Relaxed structures from a DFT study of IrCl3 adsorbed on Ir(111) precovered with 7.8 CO per nm²

They can include metastable forms and reference structures, such as a clean host or a free molecule. Learned potentials proposed many of the starting structures, and made any amorphous part.

A slab (C8Cl3Ir97O8), relaxed in rev-vdW-DF2 with the first 64 atoms held:
116
Lattice="10.9144 0 0 -5.4572 9.4522 0 0 0 27.5" pbc="T T F"
Ir 1.364 0.788 6
Ir 4.093 0.788 6
Ir 6.822 0.788 6
Ir 9.55 0.788 6
Ir 0 3.151 6
Ir 2.729 3.151 6
Ir 5.457 3.151 6
Ir 8.186 3.151 6
Ir -1.364 5.514 6
Ir 1.364 5.514 6
Ir 4.093 5.514 6
Ir 6.822 5.514 6
Ir -2.729 7.877 6
Ir 0 7.877 6
Ir 2.729 7.877 6
Ir 5.457 7.877 6
Ir 0 0 8.228
Ir 2.729 0 8.228
Ir 5.457 0 8.228
Ir 8.186 0 8.228
Ir -1.364 2.363 8.228
Ir 1.364 2.363 8.228
Ir 4.093 2.363 8.228
Ir 6.822 2.363 8.228
Ir -2.729 4.726 8.228
Ir 0 4.726 8.228
Ir 2.729 4.726 8.228
Ir 5.457 4.726 8.228
Ir -4.093 7.089 8.228
Ir -1.364 7.089 8.228
Ir 1.364 7.089 8.228
Ir 4.093 7.089 8.228
Ir 0 1.575 10.456
Ir 2.729 1.575 10.456
Ir 5.457 1.575 10.456
Ir 8.186 1.575 10.456
Ir -1.364 3.938 10.456
Ir 1.364 3.938 10.456
Ir 4.093 3.938 10.456
Ir 6.822 3.938 10.456
Ir -2.729 6.301 10.456
Ir 0 6.301 10.456
Ir 2.729 6.301 10.456
Ir 5.457 6.301 10.456
Ir -4.093 8.665 10.456
Ir -1.364 8.665 10.456
Ir 1.364 8.665 10.456
Ir 4.093 8.665 10.456
Ir 1.364 0.788 12.684
Ir 4.093 0.788 12.684
Ir 6.822 0.788 12.684
Ir 9.55 0.788 12.684
Ir 0 3.151 12.684
Ir 2.729 3.151 12.684
Ir 5.457 3.151 12.684
Ir 8.186 3.151 12.684
Ir -1.364 5.514 12.684
Ir 1.364 5.514 12.684
Ir 4.093 5.514 12.684
Ir 6.822 5.514 12.684
Ir -2.729 7.877 12.684
Ir 0 7.877 12.684
Ir 2.729 7.877 12.684
Ir 5.457 7.877 12.684
Ir 8.199 0.005 14.904
Ir -1.358 2.356 14.945
Ir 1.343 2.356 14.909
Ir 4.076 2.351 14.88
Ir 6.841 2.368 14.873
Ir -2.696 4.741 14.897
Ir 0.001 4.718 14.942
Ir 2.721 4.718 14.883
Ir 5.477 4.738 14.874
Ir -4.091 7.096 14.946
Ir -1.368 7.086 14.944
Ir 1.35 7.073 14.87
Ir 4.105 7.095 14.902
Ir -2.744 9.431 14.903
Ir -0.004 9.441 14.882
Ir 5.451 9.444 14.942
Ir 2.737 1.566 17.04
Ir 6.82 3.927 17.039
Ir 2.73 6.285 17.012
Ir 1.36 8.653 17.011
Ir 5.43 1.612 17.054
Ir 8.13 1.557 17.101
Ir 4.132 3.883 17.056
Ir 5.42 6.256 17.096
Ir -1.377 3.921 17.245
Ir -0.004 1.563 17.251
Ir 1.443 3.92 17.284
Ir -2.747 6.284 17.25
Ir 0.058 6.316 17.279
Ir 4.028 8.62 17.29
Ir -4.096 8.653 17.266
Ir -1.326 8.713 17.276
C -0.061 1.521 19.1
C -1.403 3.905 19.096
C 1.787 3.857 19.102
C -2.767 6.259 19.1
C 0.335 6.47 19.102
C 3.724 8.437 19.104
C -4.145 8.627 19.113
C -1.196 9.039 19.095
Ir 5.689 3.275 19.214
Cl 7.286 1.559 19.435
Cl 5 5.515 19.433
O 2.022 3.813 20.233
O -1.388 3.909 20.249
O 0.526 6.575 20.237
O 3.512 8.31 20.234
O -1.106 9.257 20.226
O -0.123 1.49 20.252
O -2.753 6.265 20.254
O -4.191 8.592 20.266
Cl 5.668 3.26 21.483

A slab (C8Cl3Ir97O8), relaxed in rev-vdW-DF2 with the first 64 atoms held:
116
Lattice="10.9144 0 0 -5.4572 9.4522 0 0 0 27.5" pbc="T T F"
Ir 1.364 0.788 6
Ir 4.093 0.788 6
Ir 6.822 0.788 6
Ir 9.55 0.788 6
Ir 0 3.151 6
Ir 2.729 3.151 6
Ir 5.457 3.151 6
Ir 8.186 3.151 6
Ir -1.364 5.514 6
Ir 1.364 5.514 6
Ir 4.093 5.514 6
Ir 6.822 5.514 6
Ir -2.729 7.877 6
Ir 0 7.877 6
Ir 2.729 7.877 6
Ir 5.457 7.877 6
Ir 0 0 8.228
Ir 2.729 0 8.228
Ir 5.457 0 8.228
Ir 8.186 0 8.228
Ir -1.364 2.363 8.228
Ir 1.364 2.363 8.228
Ir 4.093 2.363 8.228
Ir 6.822 2.363 8.228
Ir -2.729 4.726 8.228
Ir 0 4.726 8.228
Ir 2.729 4.726 8.228
Ir 5.457 4.726 8.228
Ir -4.093 7.089 8.228
Ir -1.364 7.089 8.228
Ir 1.364 7.089 8.228
Ir 4.093 7.089 8.228
Ir 0 1.575 10.456
Ir 2.729 1.575 10.456
Ir 5.457 1.575 10.456
Ir 8.186 1.575 10.456
Ir -1.364 3.938 10.456
Ir 1.364 3.938 10.456
Ir 4.093 3.938 10.456
Ir 6.822 3.938 10.456
Ir -2.729 6.301 10.456
Ir 0 6.301 10.456
Ir 2.729 6.301 10.456
Ir 5.457 6.301 10.456
Ir -4.093 8.665 10.456
Ir -1.364 8.665 10.456
Ir 1.364 8.665 10.456
Ir 4.093 8.665 10.456
Ir 1.364 0.788 12.684
Ir 4.093 0.788 12.684
Ir 6.822 0.788 12.684
Ir 9.55 0.788 12.684
Ir 0 3.151 12.684
Ir 2.729 3.151 12.684
Ir 5.457 3.151 12.684
Ir 8.186 3.151 12.684
Ir -1.364 5.514 12.684
Ir 1.364 5.514 12.684
Ir 4.093 5.514 12.684
Ir 6.822 5.514 12.684
Ir -2.729 7.877 12.684
Ir 0 7.877 12.684
Ir 2.729 7.877 12.684
Ir 5.457 7.877 12.684
Ir 8.198 0.001 14.899
Ir 1.358 2.349 14.936
Ir 4.069 2.346 14.895
Ir 9.556 2.349 14.922
Ir 6.825 2.361 14.874
Ir -2.698 4.739 14.871
Ir 0.008 4.725 14.91
Ir 2.727 4.711 14.885
Ir 5.469 4.737 14.874
Ir -1.372 7.093 14.932
Ir 1.354 7.078 14.87
Ir 4.109 7.098 14.901
Ir -2.74 9.439 14.936
Ir -0.01 9.449 14.885
Ir -4.088 7.096 14.951
Ir -5.454 9.451 14.96
Ir -1.378 3.932 17.038
Ir 6.849 3.927 17.035
Ir 2.733 6.293 17.009
Ir 1.367 8.658 17.012
Ir 5.455 1.614 17.057
Ir 8.144 1.578 17.108
Ir 4.141 3.898 17.054
Ir 5.43 6.258 17.098
Ir -1.318 8.676 17.249
Ir -0.05 1.599 17.281
Ir 2.744 1.575 17.267
Ir 1.404 3.954 17.261
Ir -2.729 6.241 17.282
Ir 0.046 6.299 17.27
Ir -4.109 8.632 17.264
Ir 4.035 8.632 17.291
C 2.779 1.59 19.115
C -0.249 1.753 19.113
C 1.672 4.093 19.088
C -2.663 5.942 19.107
C 0.268 6.418 19.103
C -4.182 8.503 19.107
C 3.716 8.462 19.104
C -1.051 8.832 19.077
Ir 5.706 3.295 19.206
Cl 7.346 1.633 19.441
Cl 5.011 5.53 19.429
O 1.886 4.193 20.218
O -2.592 5.737 20.242
O 0.421 6.509 20.243
O 3.502 8.35 20.235
O -0.86 8.949 20.209
O 2.745 1.567 20.268
O -0.389 1.853 20.256
O -4.242 8.405 20.257
Cl 5.644 3.257 21.477

A slab (C8Cl3Ir97O8), relaxed in rev-vdW-DF2 with the first 64 atoms held:
116
Lattice="10.9144 0 0 -5.4572 9.4522 0 0 0 27.5" pbc="T T F"
Ir 1.364 0.788 6
Ir 4.093 0.788 6
Ir 6.822 0.788 6
Ir 9.55 0.788 6
Ir 0 3.151 6
Ir 2.729 3.151 6
Ir 5.457 3.151 6
Ir 8.186 3.151 6
Ir -1.364 5.514 6
Ir 1.364 5.514 6
Ir 4.093 5.514 6
Ir 6.822 5.514 6
Ir -2.729 7.877 6
Ir 0 7.877 6
Ir 2.729 7.877 6
Ir 5.457 7.877 6
Ir 0 0 8.228
Ir 2.729 0 8.228
Ir 5.457 0 8.228
Ir 8.186 0 8.228
Ir -1.364 2.363 8.228
Ir 1.364 2.363 8.228
Ir 4.093 2.363 8.228
Ir 6.822 2.363 8.228
Ir -2.729 4.726 8.228
Ir 0 4.726 8.228
Ir 2.729 4.726 8.228
Ir 5.457 4.726 8.228
Ir -4.093 7.089 8.228
Ir -1.364 7.089 8.228
Ir 1.364 7.089 8.228
Ir 4.093 7.089 8.228
Ir 0 1.575 10.456
Ir 2.729 1.575 10.456
Ir 5.457 1.575 10.456
Ir 8.186 1.575 10.456
Ir -1.364 3.938 10.456
Ir 1.364 3.938 10.456
Ir 4.093 3.938 10.456
Ir 6.822 3.938 10.456
Ir -2.729 6.301 10.456
Ir 0 6.301 10.456
Ir 2.729 6.301 10.456
Ir 5.457 6.301 10.456
Ir -4.093 8.665 10.456
Ir -1.364 8.665 10.456
Ir 1.364 8.665 10.456
Ir 4.093 8.665 10.456
Ir 1.364 0.788 12.684
Ir 4.093 0.788 12.684
Ir 6.822 0.788 12.684
Ir 9.55 0.788 12.684
Ir 0 3.151 12.684
Ir 2.729 3.151 12.684
Ir 5.457 3.151 12.684
Ir 8.186 3.151 12.684
Ir -1.364 5.514 12.684
Ir 1.364 5.514 12.684
Ir 4.093 5.514 12.684
Ir 6.822 5.514 12.684
Ir -2.729 7.877 12.684
Ir 0 7.877 12.684
Ir 2.729 7.877 12.684
Ir 5.457 7.877 12.684
Ir 2.728 0.002 14.888
Ir -1.325 2.36 14.913
Ir 1.382 2.362 14.934
Ir 4.078 2.368 14.883
Ir 6.845 2.369 14.888
Ir -2.7 4.73 14.902
Ir 0.01 4.726 14.938
Ir 2.716 4.738 14.904
Ir 5.456 4.731 14.887
Ir -1.368 7.075 14.908
Ir 1.365 7.096 14.929
Ir 4.081 7.095 14.917
Ir 6.813 7.082 14.911
Ir 0.005 9.438 14.879
Ir 2.734 9.438 14.899
Ir 5.456 9.448 14.897
Ir 5.497 1.618 17.03
Ir 8.185 1.589 17.027
Ir 4.129 3.918 17.028
Ir -4.067 8.654 17.034
Ir -1.375 8.654 17.026
Ir -1.344 3.906 17.097
Ir 6.835 3.917 17.079
Ir 5.442 6.289 17.08
Ir 0.033 1.552 17.239
Ir 2.731 6.304 17.221
Ir 2.831 1.531 17.299
Ir 1.407 3.928 17.253
Ir -2.773 6.312 17.303
Ir -0.035 6.316 17.254
Ir 1.328 8.738 17.285
Ir 4.112 8.679 17.26
C 0.277 1.424 19.071
C 3.262 1.353 19.098
C 1.611 3.875 19.091
C -0.175 6.42 19.095
C 2.616 6.421 19.064
C 4.12 8.733 19.107
C 1.133 9.128 19.09
C -2.964 6.688 19.258
Cl -1.556 3.693 19.505
Ir 7.34 4.796 19.494
Cl 5.276 5.78 19.475
O -2.913 7.594 20.02
O 3.558 1.241 20.207
O 0.48 1.331 20.204
O 1.77 3.836 20.234
O -0.259 6.504 20.243
O 2.504 6.528 20.208
O 1.001 9.382 20.208
O 4.095 8.776 20.26
Cl 6.591 3.365 21.079

A slab (C8Cl3Ir97O8), relaxed in rev-vdW-DF2 with the first 64 atoms held:
116
Lattice="10.9144 0 0 -5.4572 9.4522 0 0 0 27.5" pbc="T T F"
Ir 1.364 0.788 6
Ir 4.093 0.788 6
Ir 6.822 0.788 6
Ir 9.55 0.788 6
Ir 0 3.151 6
Ir 2.729 3.151 6
Ir 5.457 3.151 6
Ir 8.186 3.151 6
Ir -1.364 5.514 6
Ir 1.364 5.514 6
Ir 4.093 5.514 6
Ir 6.822 5.514 6
Ir -2.729 7.877 6
Ir 0 7.877 6
Ir 2.729 7.877 6
Ir 5.457 7.877 6
Ir 0 0 8.228
Ir 2.729 0 8.228
Ir 5.457 0 8.228
Ir 8.186 0 8.228
Ir -1.364 2.363 8.228
Ir 1.364 2.363 8.228
Ir 4.093 2.363 8.228
Ir 6.822 2.363 8.228
Ir -2.729 4.726 8.228
Ir 0 4.726 8.228
Ir 2.729 4.726 8.228
Ir 5.457 4.726 8.228
Ir -4.093 7.089 8.228
Ir -1.364 7.089 8.228
Ir 1.364 7.089 8.228
Ir 4.093 7.089 8.228
Ir 0 1.575 10.456
Ir 2.729 1.575 10.456
Ir 5.457 1.575 10.456
Ir 8.186 1.575 10.456
Ir -1.364 3.938 10.456
Ir 1.364 3.938 10.456
Ir 4.093 3.938 10.456
Ir 6.822 3.938 10.456
Ir -2.729 6.301 10.456
Ir 0 6.301 10.456
Ir 2.729 6.301 10.456
Ir 5.457 6.301 10.456
Ir -4.093 8.665 10.456
Ir -1.364 8.665 10.456
Ir 1.364 8.665 10.456
Ir 4.093 8.665 10.456
Ir 1.364 0.788 12.684
Ir 4.093 0.788 12.684
Ir 6.822 0.788 12.684
Ir 9.55 0.788 12.684
Ir 0 3.151 12.684
Ir 2.729 3.151 12.684
Ir 5.457 3.151 12.684
Ir 8.186 3.151 12.684
Ir -1.364 5.514 12.684
Ir 1.364 5.514 12.684
Ir 4.093 5.514 12.684
Ir 6.822 5.514 12.684
Ir -2.729 7.877 12.684
Ir 0 7.877 12.684
Ir 2.729 7.877 12.684
Ir 5.457 7.877 12.684
Ir 4.069 2.344 14.901
Ir 1.357 2.36 14.917
Ir 6.828 2.369 14.872
Ir 9.555 2.352 14.927
Ir -2.692 4.738 14.902
Ir -0.003 4.726 14.932
Ir 2.729 4.712 14.882
Ir 5.476 4.734 14.878
Ir -4.089 7.095 14.949
Ir -1.37 7.082 14.935
Ir 1.354 7.075 14.871
Ir 4.108 7.095 14.903
Ir -2.733 9.435 14.93
Ir -0.011 9.448 14.885
Ir 5.458 9.445 14.921
Ir 2.731 9.451 14.896
Ir 6.834 3.923 17.035
Ir 2.736 6.295 17.012
Ir 1.369 8.653 17.01
Ir -0.012 1.556 17.061
Ir 5.449 1.613 17.058
Ir 8.158 1.559 17.102
Ir 4.142 3.898 17.055
Ir 5.427 6.265 17.099
Ir -1.32 8.68 17.247
Ir 2.722 1.576 17.274
Ir -1.356 3.877 17.279
Ir 1.419 3.942 17.257
Ir -2.743 6.268 17.259
Ir 0.05 6.314 17.263
Ir 4.04 8.649 17.291
Ir -4.128 8.654 17.276
C 2.679 1.606 19.122
C -1.243 3.613 19.107
C 1.734 4.135 19.074
C -2.748 6.145 19.105
C 0.26 6.451 19.097
C 3.725 8.543 19.108
C -4.277 8.619 19.117
C -1.101 8.858 19.079
Ir 5.697 3.307 19.213
Cl 7.237 1.548 19.425
Cl 5.012 5.551 19.43
O -1.131 3.432 20.243
O 1.975 4.284 20.192
O 0.393 6.544 20.24
O 3.498 8.458 20.238
O -0.947 8.987 20.216
O 2.612 1.604 20.274
O -2.723 6.067 20.256
O -4.385 8.573 20.267
Cl 5.692 3.305 21.483

A slab (C8Cl3Ir97O8), relaxed in rev-vdW-DF2 with the first 64 atoms held:
116
Lattice="10.9144 0 0 -5.4572 9.4522 0 0 0 32.5" pbc="T T F"
Ir 1.364 0.788 6
Ir 4.093 0.788 6
Ir 6.822 0.788 6
Ir 9.55 0.788 6
Ir 0 3.151 6
Ir 2.729 3.151 6
Ir 5.457 3.151 6
Ir 8.186 3.151 6
Ir -1.364 5.514 6
Ir 1.364 5.514 6
Ir 4.093 5.514 6
Ir 6.822 5.514 6
Ir -2.729 7.877 6
Ir 0 7.877 6
Ir 2.729 7.877 6
Ir 5.457 7.877 6
Ir 0 0 8.228
Ir 2.729 0 8.228
Ir 5.457 0 8.228
Ir 8.186 0 8.228
Ir -1.364 2.363 8.228
Ir 1.364 2.363 8.228
Ir 4.093 2.363 8.228
Ir 6.822 2.363 8.228
Ir -2.729 4.726 8.228
Ir 0 4.726 8.228
Ir 2.729 4.726 8.228
Ir 5.457 4.726 8.228
Ir -4.093 7.089 8.228
Ir -1.364 7.089 8.228
Ir 1.364 7.089 8.228
Ir 4.093 7.089 8.228
Ir 0 1.575 10.456
Ir 2.729 1.575 10.456
Ir 5.457 1.575 10.456
Ir 8.186 1.575 10.456
Ir -1.364 3.938 10.456
Ir 1.364 3.938 10.456
Ir 4.093 3.938 10.456
Ir 6.822 3.938 10.456
Ir -2.729 6.301 10.456
Ir 0 6.301 10.456
Ir 2.729 6.301 10.456
Ir 5.457 6.301 10.456
Ir -4.093 8.665 10.456
Ir -1.364 8.665 10.456
Ir 1.364 8.665 10.456
Ir 4.093 8.665 10.456
Ir 1.364 0.788 12.684
Ir 4.093 0.788 12.684
Ir 6.822 0.788 12.684
Ir 9.55 0.788 12.684
Ir 0 3.151 12.684
Ir 2.729 3.151 12.684
Ir 5.457 3.151 12.684
Ir 8.186 3.151 12.684
Ir -1.364 5.514 12.684
Ir 1.364 5.514 12.684
Ir 4.093 5.514 12.684
Ir 6.822 5.514 12.684
Ir -2.729 7.877 12.684
Ir 0 7.877 12.684
Ir 2.729 7.877 12.684
Ir 5.457 7.877 12.684
Ir 0.013 0.001 14.886
Ir 8.19 0.007 14.883
Ir 4.093 2.35 14.891
Ir 1.371 2.35 14.888
Ir 6.839 2.367 14.911
Ir 9.542 2.364 14.911
Ir -0.017 4.722 14.895
Ir 2.731 4.735 14.891
Ir 5.481 4.724 14.893
Ir -4.073 7.093 14.914
Ir -1.376 7.091 14.915
Ir 1.365 7.078 14.892
Ir 4.097 7.077 14.893
Ir -0.006 9.447 14.888
Ir 8.19 4.709 14.955
Ir -2.724 9.44 14.97
Ir 0.013 1.568 17.042
Ir 5.467 1.567 17.035
Ir 1.385 3.949 17.034
Ir 4.093 3.946 17.033
Ir 0.035 6.289 17.046
Ir 5.444 6.295 17.043
Ir 4.091 8.646 17.028
Ir 1.388 8.651 17.031
Ir -2.72 6.297 17.241
Ir 8.195 1.517 17.285
Ir 2.74 1.62 17.288
Ir -1.301 3.917 17.279
Ir 6.77 3.921 17.304
Ir 2.74 6.296 17.31
Ir -4.136 8.675 17.295
Ir -1.296 8.667 17.3
C 8.198 1.2 19.107
C 2.802 1.88 19.117
C -1.052 3.808 19.106
C 6.472 3.817 19.123
C -2.729 6.288 19.091
C -0.961 8.71 19.117
C -4.448 8.752 19.115
C 2.762 6.362 19.151
O 8.201 0.982 20.243
O -0.908 3.719 20.25
O -2.734 6.28 20.247
O 2.862 2.029 20.262
O 6.275 3.735 20.261
O 2.785 6.427 20.305
O -4.646 8.824 20.253
O -0.741 8.754 20.253
Cl 0.245 5.848 22.734
Cl 0.588 2.153 22.929
Cl 3.619 4.29 22.928
Ir 1.48 4.108 23.003

A slab (C8Ir96O8), relaxed in rev-vdW-DF2 with the first 64 atoms held:
112
Lattice="10.9144 0 0 -5.4572 9.4522 0 0 0 27.5" pbc="T T F"
Ir 1.364 0.788 6
Ir 4.093 0.788 6
Ir 6.822 0.788 6
Ir 9.55 0.788 6
Ir 0 3.151 6
Ir 2.729 3.151 6
Ir 5.457 3.151 6
Ir 8.186 3.151 6
Ir -1.364 5.514 6
Ir 1.364 5.514 6
Ir 4.093 5.514 6
Ir 6.822 5.514 6
Ir -2.729 7.877 6
Ir 0 7.877 6
Ir 2.729 7.877 6
Ir 5.457 7.877 6
Ir 0 0 8.228
Ir 2.729 0 8.228
Ir 5.457 0 8.228
Ir 8.186 0 8.228
Ir -1.364 2.363 8.228
Ir 1.364 2.363 8.228
Ir 4.093 2.363 8.228
Ir 6.822 2.363 8.228
Ir -2.729 4.726 8.228
Ir 0 4.726 8.228
Ir 2.729 4.726 8.228
Ir 5.457 4.726 8.228
Ir -4.093 7.089 8.228
Ir -1.364 7.089 8.228
Ir 1.364 7.089 8.228
Ir 4.093 7.089 8.228
Ir 0 1.575 10.456
Ir 2.729 1.575 10.456
Ir 5.457 1.575 10.456
Ir 8.186 1.575 10.456
Ir -1.364 3.938 10.456
Ir 1.364 3.938 10.456
Ir 4.093 3.938 10.456
Ir 6.822 3.938 10.456
Ir -2.729 6.301 10.456
Ir 0 6.301 10.456
Ir 2.729 6.301 10.456
Ir 5.457 6.301 10.456
Ir -4.093 8.665 10.456
Ir -1.364 8.665 10.456
Ir 1.364 8.665 10.456
Ir 4.093 8.665 10.456
Ir 1.364 0.788 12.684
Ir 4.093 0.788 12.684
Ir 6.822 0.788 12.684
Ir 9.55 0.788 12.684
Ir 0 3.151 12.684
Ir 2.729 3.151 12.684
Ir 5.457 3.151 12.684
Ir 8.186 3.151 12.684
Ir -1.364 5.514 12.684
Ir 1.364 5.514 12.684
Ir 4.093 5.514 12.684
Ir 6.822 5.514 12.684
Ir -2.729 7.877 12.684
Ir 0 7.877 12.684
Ir 2.729 7.877 12.684
Ir 5.457 7.877 12.684
Ir 4.067 2.342 14.884
Ir -1.339 2.362 14.888
Ir 1.365 2.351 14.943
Ir 6.824 2.353 14.881
Ir -2.705 4.742 14.886
Ir 0.01 4.724 14.915
Ir 2.717 4.716 14.883
Ir 5.457 4.737 14.877
Ir -4.074 7.11 14.908
Ir -1.378 7.09 14.948
Ir 1.347 7.075 14.89
Ir 4.101 7.106 14.894
Ir -2.735 9.444 14.944
Ir -0.017 9.435 14.886
Ir 2.742 9.441 14.888
Ir 0.006 0.003 14.955
Ir 5.507 1.596 17.043
Ir 8.159 1.592 17.046
Ir -1.387 3.918 17.044
Ir 4.154 3.945 17.038
Ir 6.812 3.905 17.038
Ir 2.762 6.295 17.029
Ir 5.451 6.259 17.043
Ir 1.381 8.674 17.032
Ir -4.105 8.639 17.249
Ir -0.049 1.607 17.272
Ir 2.784 1.592 17.253
Ir 1.422 3.963 17.266
Ir -2.757 6.231 17.29
Ir 0.035 6.292 17.268
Ir 4.043 8.637 17.297
Ir -1.305 8.677 17.264
C 2.898 1.654 19.099
C -0.265 1.805 19.101
C 1.805 4.189 19.065
C -2.969 5.868 19.095
C -0.019 6.217 19.114
C 3.717 8.477 19.111
C -4.168 8.567 19.097
C -0.978 8.816 19.081
O -0.403 1.94 20.241
O 2.09 4.359 20.172
O -3.112 5.618 20.214
O 3.495 8.374 20.241
O -0.742 8.914 20.208
O 2.954 1.683 20.252
O -0.088 6.15 20.264
O -4.21 8.528 20.251
